AlH(CH3)2F adsorbed on Al-terminated RuAl(100) precovered with 13.0 F per nm² (1.07 nm² cell) was studied in rev-vdW-DF2 (remark: the surface itself rearranges; the layer rearranges into a higher form than its reference, and a lower one may exist), where its shortest F-Al distance (adsorbate F, surface Al) equals 1.82 Å, its shortest H-Al distance (adsorbate H, surface Al) equals 1.72 Å, its Al-C bond length of the adsorbed species equals 1.95 Å, its Al-F bond length of the adsorbed species equals 1.88 Å and its Al-H bond length of the adsorbed species equals 1.81 Å.

Within r2SCAN+rVV10, atomic F on the bare surface of amorphous Al2O3 (coverage of 0.90 × 10¹⁴ cm⁻²) (remark: one small patch, and a learned potential made the glass; a bond of the surface opens) is found to have a shortest adsorbate–surface F–Al distance of 1.81 Å.